We ran r2SCAN+rVV10//rev-vdW-DF2 on Al(CH3)2Cl* → Al(CH3)2* + Cl* on Al/Ni-terminated NiAl(110) with 7.5 preadsorbed CH3 per nm² (periodic surface cell of 0.94 square nanometres) (remark: the same calculation in rev-vdW-DF2 missed its lab check on clean surfaces' barriers; an adsorbed state may be short-lived; the layer has a lower arrangement that the search missed; the barrier may be far too high, as the path may not begin at the reactant's lowest pose; the layer rearranges into a higher form than its reference, and a lower one may exist) and found that its activation barrier from the adsorbed reactant is 0.79 eV. When the reaction Ru(CH2CHCHCH2)(PhEt)* → Ru(CH2CHCHCH)(PhEt)* + H* on Ru(0001) precovered with 1.3 PhEt per nm² (1.59 nm² cell, PhEt: ethylbenzene) is calculated with r2SCAN+rVV10//rev-vdW-DF2 (remark: the same calculation in rev-vdW-DF2 missed its lab check on clean surfaces' barriers; an adsorbate's ring lies on the surface, and has nearly left its metal), the activation barrier from the adsorbed reactant is 0.26 eV. When the reaction Mo((CH3)3CN)2(N(CH3)2)2* → Mo((CH3)3CN)2(CH3NCH2)(N(CH3)2)* + H* on Mo(321) precovered with 5.4 Si per nm² (periodic surface cell of 1.67 square nanometres) is calculated with rev-vdW-DF2 (remark: this method missed its lab check on clean surfaces' barriers), the activation barrier from the adsorbed reactant is 0.57 eV and the energy of the transition state relative to the gas-phase reactant is -2.33 eV. When the reaction Rh(MeCp)(chd)* → Rh(cyclo[C(CH2)CHCHCHCH])(chd)* + H* on Rh(111) precovered with 1.3 (MeCp) per nm² (1.57 nm² cell, chd: 1,3-cyclohexadiene) is calculated with r2SCAN+rVV10//rev-vdW-DF2 (remark: the same calculation in rev-vdW-DF2 missed its lab check on clean surfaces' barriers; the slab's lower magnetic state isn't used), the activation barrier from the adsorbed reactant is 0.36 eV and the energy of the transition state less that on the clean surface, both relative to the gas is 0.45 eV. We ran RPBE//rev-vdW-DF2 on HI decomposition (HI* → H* + I*) over F-modified Ir(111) with 13.6 F adatoms per nm² (periodic surface cell of 1.03 square nanometres) (remark: an adsorbed state may be short-lived) and found that its activation barrier from the adsorbed reactant is 0.35 eV. We ran r2SCAN+rVV10//rev-vdW-DF2 on the reaction AlH(CH3)2F* → Al(CH3)2F* + H* on Al/Ru-terminated RuAl(110) (remark: the same calculation in rev-vdW-DF2 missed its lab check; the saddle has no imaginary mode on a rigid slab; the saddle is mainly another motion than the bond's breaking; the slab's lower magnetic state isn't used) and found that its activation barrier from the adsorbed reactant is 0.01 eV. We ran r2SCAN+rVV10//rev-vdW-DF2 on the surface reaction Si3H8_ad → SiH3SiHSiH3_ad + H_ad on Si-terminated MoSi2(112) (tetragonal phase) in the presence of 5.6 coadsorbed I per nm² (periodic surface cell of 1.24 square nanometres) (remark: the same calculation in rev-vdW-DF2 missed its lab check on clean surfaces' barriers; the surface itself rearranges; the barrier may be far too high, as the path may not begin at the reactant's lowest pose; the layer rearranges into a higher form than its reference, and a lower one may exist; the search may have missed a lower arrangement of the layer) and found that its activation barrier from the adsorbed reactant is 1.28 eV. We ran optB88-vdW//rev-vdW-DF2 on the reaction TaF5* → TaF4* + F* on Si-terminated TaSi2(10-12) precovered with 15.7 Si per nm² (1.53 nm² cell) (remark: the same calculation in rev-vdW-DF2 missed its lab check on clean surfaces' barriers; the surface itself rearranges; the layer rearranges into a lower form than its reference; an adsorbed state may be short-lived; the layer has a lower arrangement that the search missed; the layer is metastable; the top lies below the separated reactants or products) and found that its activation barrier from the adsorbed reactant is -0.04 eV. When the reaction Si2Cl6* → 2 SiCl3* on Si-terminated NiSi2(111) precovered with 5.2 CH2CHCH2 per nm² (1.15 nm² cell) is calculated with r2SCAN+rVV10//rev-vdW-DF2 (remark: the same calculation in rev-vdW-DF2 missed its lab check on clean surfaces' barriers; the surface itself rearranges; the layer has a lower arrangement that the search missed; the barrier may be too high, as the path starts above the reactants' lowest state; the layer rearranges into a higher form than its reference, and a lower one may exist; the search may have missed a lower arrangement of the layer; the barrier may be too low, as DFT didn't follow the whole path), the activation barrier from the adsorbed reactant is 6.64 eV. We ran rev-vdW-DF2 on the reaction Al(N(CH3)2)(acac)* → Al(N(CH3)2)* + acac* on Al/Cu-terminated θ-CuAl2(101) (acac: acetylacetonate) (remark: this method missed its lab check; DFT didn't follow the whole path) and found that its activation barrier from the adsorbed reactant is 1.38 eV. When the dissociation of adsorbed Al(CH3CH(CH2)CH3)2F into adsorbed Al(CH3CH(CH2)CH3)2 and F on Al-terminated Ni2Al3(10-11) is calculated with RPBE//rev-vdW-DF2, the activation barrier from the adsorbed reactant is 0.62 eV and the energy of the transition state relative to the gas-phase reactant is -0.22 eV. We ran RPBE//rev-vdW-DF2 on the dissociation step *CH2C(CH2)N → *CH2CN + *CH2 on the (100) facet of HfN terminated by both Hf and N and found that its activation barrier from the adsorbed reactant is 1.35 eV. We ran rev-vdW-DF2 on Al(CH3)2Cl* → Al(CH3)2* + Cl* on Al/Rh-terminated RhAl(110) with 3.0 preadsorbed CH2CHCH2 per nm² (periodic surface cell of 1.01 square nanometres) (remark: this method missed its lab check on clean surfaces' barriers) and found that its activation barrier from the adsorbed reactant is 0.67 eV, its energy of the transition state relative to the gas-phase reactant is -0.80 eV and its energy of the transition state less that on the clean surface, both relative to the gas is 0.73 eV. When the dissociation of adsorbed CH3C(CH2)(CH3)NH2 into adsorbed CH3C(CH2)2NH2 and H on Pt(111) is calculated with optB88-vdW//rev-vdW-DF2 (remark: the same calculation in rev-vdW-DF2 missed its lab check), the activation barrier from the adsorbed reactant is 0.81 eV. We ran r2SCAN+rVV10//rev-vdW-DF2 on the surface reaction SiH3CH3(ads) → SiH2CH3(ads) + H(ads) on Co/Si-terminated CoSi(100) initially covered with 8.5 Cl adatoms per nm² (periodic surface cell of 1.17 square nanometres) (remark: the same calculation in rev-vdW-DF2 missed its lab check on clean surfaces' barriers; the surface itself rearranges; the energy of spin polarization is rev-vdW-DF2's; the slab's lower magnetic state isn't used) and found that its activation barrier from the adsorbed reactant is 0.89 eV and its energy of the transition state relative to the gas-phase reactant is 0.61 eV. We ran rev-vdW-DF2 on the reaction NiCp(NO)* → Ni(cyclo[CCHCHCHCH])(NO)* + H* on Ni/Si-terminated NiSi(111) precovered with 2.6 Si per nm² (periodic surface cell of 1.16 square nanometres) (remark: this method missed its lab check on clean surfaces' barriers; an adsorbed state may be short-lived) and found that its activation barrier from the adsorbed reactant is 1.30 eV. When the elementary step CH2CHCHC* → CHCHCHC* + H* on the Si-terminated (210) surface of HfSi (cell with b < c < a) is calculated with rev-vdW-DF2 (remark: this method missed its lab check), the activation barrier from the adsorbed reactant is 1.00 eV. When the elementary step SiH2Cl2* → SiH2Cl* + Cl* on the Si termination of Mo3Si(110) at 5.9 nm⁻² I precoverage (periodic surface cell of 1.35 square nanometres) is calculated with optB88-vdW//rev-vdW-DF2 (remark: the same calculation in rev-vdW-DF2 missed its lab check on clean surfaces' barriers; an adsorbed state may be short-lived; the saddle has no imaginary mode on a rigid slab; the layer rearranges into a higher form than its reference, and a lower one may exist; DFT didn't follow the whole path), the activation barrier from the adsorbed reactant is 1.95 eV. When Al(N(CH3)2)I* -> AlI* + N(CH3)2* on D023-ZrAl3(110), Al terminated is calculated with optB88-vdW//rev-vdW-DF2 (remark: the same calculation in rev-vdW-DF2 missed its lab check), the activation barrier from the adsorbed reactant is 0.93 eV. We ran RPBE//rev-vdW-DF2 on the reaction Si2H6* → SiH3SiH2* + H* on Si-terminated PtSi(011) (axes b < a < c) precovered with 3.8 CH3 per nm² (periodic surface cell of 1.58 square nanometres) (remark: the reactant is unbound in this method, so this means little) and found that its activation barrier from the adsorbed reactant is 0.37 eV. We ran RPBE//rev-vdW-DF2 on the reaction HCN* → CN* + H* on Al/Cu-terminated η2-CuAl(001) (axes b < c < a) and found that its activation barrier from the adsorbed reactant is 0.78 eV and its energy of the transition state relative to the gas-phase reactant is -0.11 eV. We ran RPBE//rev-vdW-DF2 on the elementary step CoH(PF3)4* → CoH(PF3)3* + PF3* over the Si termination of CoSi2(111) covered by an additional 16.1 Si atoms per nm² (periodic surface cell of 1.49 square nanometres) (remark: the barrier may be too high, as the path starts above the reactants' lowest state; the saddle is mainly another motion than the bond's breaking; the reactant is unbound in this method, so this means little) and found that its activation barrier from the adsorbed reactant is 1.61 eV. We ran optB88-vdW//rev-vdW-DF2 on the reaction (Cp)* → cyclo[CCHCHCHCH]* + H* on Si/Ti-terminated C54-TiSi2(131) (axes a < b < c) (remark: the same calculation in rev-vdW-DF2 missed its lab check) and found that its activation barrier from the adsorbed reactant is 1.53 eV.